Computed values

When LuBaO6Br [P312] is calculated with r2SCAN, the minimum optical phonon frequency ω_min at the Γ point (imaginary modes negative) is 37.59 cm⁻¹, the average high-frequency dielectric constant is 3.561 and the direction-averaged n(0) is 1.887.

When SnHgS [P3m1] is calculated with r2SCAN (remark: doubtful: the gap is so narrow that the bands may be inverted), the reciprocal of the direction-averaged inverse hole effective mass is 0.436 m_e.

When GaAlFe6Si4 [I4/mmm] is calculated with LDA, the DOS within ~0.4 eV of EF is 0.634 states/eV per atom.

When InRb2CsI6 [R3] is calculated with PET-MAD-S 1.6+D3(BJ) (machine-learned potential) (remark: without LO-TO splitting), the highest phonon wavenumber at q = 0 (without LO–TO splitting) is 132 cm⁻¹.